Simulation summary

Task: estimate the LAK on r2SCAN geometries result for an O atom (bonded to 1 In and 2 Zn; 2.65 Å from the defect) at an O vacancy holding two H (charge +2; as one H on metal and a hydroxyl; the missing O was bonded to 2 In and 1 Zn; nearest metals In at 2.0 Å, Zn at 2.5 Å, Zn at 2.8 Å, Zn at 3.7 Å and Ga at 4.0 Å) in a-InGaZnO₄ at a low density of 4.75 g/cm³ (remark: such values missed their lab check; a learned potential made the glass; includes a lasting rearrangement of the glass).
Answer: quadrupole coupling C_Q of ¹⁷O 4.83 MHz